Computed values

| Formula | Space group | Functional | Remark | Energy relative to the R3m structure [meV/atom] |
|---|---|---|---|---|
| CSi | P63/mmc | r2SCAN | doubtful: it includes the strain energy of another functional's geometry | 862.0 |